Computed values

crystal; symmetry; case; functional; remark; result
AsCl6Li2Tl; No. 148; -; MACE-MPA-0 (machine-learned potential); without LO-TO splitting; ω_max(Γ) 317 cm-1
Li2P2Rb2Sr; No. 166; -; revTPSS; doubtful: it includes the strain energy of another functional's geometry; formation enthalpy -0.64 eV/atom
CsFH; No. 12; +0.75% uniaxial strain along [100]; CAM-B3LYP; -; theoretical band-gap energy 10.30 eV
HfTiGe2O8; I-4; at 8 GPa; r2SCAN; -; change in cell volume -3.249 %
rhombohedral Al4C3; No. 166; +1% uniaxial strain along [11-20]; GW (G0W0 from HSE06); -; theoretical minimum direct band gap 3.007 eV
AgAuTa; No. 129; -; PET-OMat-S (machine-learned potential); -; volume per atom 17.8 A^3/atom
NaO9Rb2Ta3; No. 164; -; DD-r2SCANH; -; theoretical band-gap energy 4.13 eV
AgCs2F6Ga; No. 164; -; r2SCAN; -; "min. optical phonon freq. at Γ (imag. as negative) 47.16 cm-1; ε∞ (isotropic average) 2.183; mean long-wavelength refractive index 1.478; ne − no 0.027"